At the r²SCAN-L level, RhNi2Al3 [P4/mmm] shows a calculated Eg of 0.00 eV.
At the SCAN level, CrB-type NiB (strained +1.5% in shear between [010] and [100]) shows an average DOS within approximately ±0.2 eV of the Fermi level of 0.272 states/eV per atom and a mean Fermi velocity ⟨vF⟩ of 4.819 10⁵ m/s.